Computed values

CoPt₃Si₄ [No. 11]
functional: DFT-PBEsol
mean Co–neighbor distance (10 nearest neighbors): 2.545 Å

CoNi3Si4 [Pm]
functional: DFT-PBEsol
mean Co–neighbor distance (10 nearest neighbors): 2.447 Å